Calculated properties

* MgZn2O3 [P3m1, no. 156], (0001) plane strained biaxially by +0.75%: rigid-ion Morse (force field) strain energy per atom 0.641 meV per atom, mean in-plane stress σ_∥ (positive = tensile) 1.142 GPa
* Si5C3 [P-43m, no. 215], (001) plane strained biaxially by +3%: PBEsol+D3 strain energy per atom 20.72 meV per atom, mean in-plane stress σ_∥ (positive = tensile) 8.516 GPa
* GaAlPSb [Pmm2, no. 25], (010) plane strained biaxially by -1%: DFT (LDA) strain energy per atom 2.192 meV per atom, mean in-plane stress σ_∥ (positive = tensile) -1.469 GPa
* Sc2InGaO6 [P-3m1, no. 164], under uniaxial strain of +1.5% in the [0001] direction, other dimensions fixed: DFT (PBE) strain energy per atom 1.913 meV per atom, uniaxial stress (tension positive) 3.562 GPa
* CdPSe3 [R-3], -2% biaxial strain in the (0001) plane: rev-vdW-DF2 strain energy per atom 6.546 meV per atom, mean in-plane stress σ_∥ (positive = tensile) -2.140 GPa
* MoSSe, sheet, -2% biaxial strain in its plane: GFN1-xTB (tight binding) strain energy per atom 8.205 meV per atom, average in-plane stress σ_2D (+ tensile, − compressive) -2.147 N/m
* sinoite (disilicon dinitride oxide), (001) plane strained biaxially by -3%: PET-OMat-S (machine-learned potential) strain energy per atom 19.86 meV per atom, mean in-plane stress σ_∥ (positive = tensile) -8.287 GPa
* SrLaGaO4 (strontium lanthanum gallate) [I4mm, no. 107], biaxially strained by -1.5% in the (100) plane, cell otherwise fixed: PET-MAD-S 1.6 (machine-learned potential) strain energy per atom 6.725 meV per atom, mean in-plane stress σ_∥ (positive = tensile) -5.643 GPa
* SnGeSe2, sheet, +0.8% uniaxial strain in its plane, at right angles to a shortest lattice vector: DFT (PBE) strain energy per atom 0.049 meV per atom, uniaxial membrane stress (negative in compression) 0.076 N/m
* CoNiO2 [P2/m, no. 10], (100) plane strained biaxially by +0.8%: PET-OMat-S (machine-learned potential) (remark: doubtful) strain energy per atom 1.200 meV per atom, mean in-plane stress σ_∥ (positive = tensile) 2.404 GPa
* Pb7GeO8 [Cm, no. 8], (001) plane strained biaxially by -2%: rev-vdW-DF2 strain energy per atom 4.999 meV per atom, mean in-plane stress σ_∥ (positive = tensile) -2.059 GPa
* MoS2, sheet, +1.5% uniaxial strain along a shortest lattice vector: hybrid DFT (HSE06) (remark: doubtful: it includes the strain energy of another functional's geometry) strain energy per atom 1.504 meV per atom